| crystal | symmetry | functional | hole mass (harmonic mean over directions) [m_e] |
|---|---|---|---|
| Al2GaInN4 | R3m, no. 160 | GGA-PBEsol | 0.537 |